compound	symmetry	method	result
Ba4As2S	I-42d, No. 122	r²SCAN+rVV10	one-dimensional r.m.s. amplitude of vibration of barium atoms at 298 K 0.115 Å; one-dimensional r.m.s. amplitude of vibration of arsenic atoms at 298 K 0.109 Å; one-dimensional r.m.s. amplitude of vibration of sulfur atoms at 298 K 0.127 Å
EuCuSF	P4/nmm, No. 129	r²SCAN	one-dimensional r.m.s. amplitude of vibration of europium atoms at 298 K 0.087 Å; one-dimensional r.m.s. amplitude of vibration of copper atoms at 298 K 0.137 Å; one-dimensional r.m.s. amplitude of vibration of sulfur atoms at 298 K 0.094 Å; one-dimensional r.m.s. amplitude of vibration of fluorine atoms at 298 K 0.097 Å
MgAl2O4 spinel	-	r²SCAN	one-dimensional r.m.s. amplitude of vibration of magnesium atoms at 298 K 0.063 Å; one-dimensional r.m.s. amplitude of vibration of aluminum atoms at 298 K 0.057 Å; one-dimensional r.m.s. amplitude of vibration of oxygen atoms at 298 K 0.062 Å
Na3Fe2S4	Pnma, No. 62	r²SCAN	one-dimensional r.m.s. amplitude of vibration of sodium atoms at 298 K 0.158 Å; one-dimensional r.m.s. amplitude of vibration of iron atoms at 298 K 0.107 Å; one-dimensional r.m.s. amplitude of vibration of sulfur atoms at 298 K 0.122 Å
Mg3PtO2(BO3)2	C2/m, No. 12	r²SCAN	one-dimensional r.m.s. amplitude of vibration of magnesium atoms at 298 K 0.072 Å; one-dimensional r.m.s. amplitude of vibration of platinum atoms at 298 K 0.049 Å; one-dimensional r.m.s. amplitude of vibration of boron atoms at 298 K 0.066 Å; one-dimensional r.m.s. amplitude of vibration of oxygen atoms at 298 K 0.071 Å
Bi2IrO6	Pc, No. 7	r²SCAN	one-dimensional r.m.s. amplitude of vibration of bismuth atoms at 298 K 0.082 Å; one-dimensional r.m.s. amplitude of vibration of iridium atoms at 298 K 0.058 Å; one-dimensional r.m.s. amplitude of vibration of oxygen atoms at 298 K 0.093 Å
luzonite-type In0.75Ga0.25As	P-43m, No. 215	r²SCAN+rVV10	one-dimensional r.m.s. amplitude of vibration of indium atoms at 298 K 0.106 Å; one-dimensional r.m.s. amplitude of vibration of gallium atoms at 298 K 0.102 Å; one-dimensional r.m.s. amplitude of vibration of arsenic atoms at 298 K 0.097 Å
scheelite-type NaIO4	I4_1/a, No. 88	r²SCAN	one-dimensional r.m.s. amplitude of vibration of sodium atoms at 298 K 0.148 Å; one-dimensional r.m.s. amplitude of vibration of iodine atoms at 298 K 0.103 Å; one-dimensional r.m.s. amplitude of vibration of oxygen atoms at 298 K 0.126 Å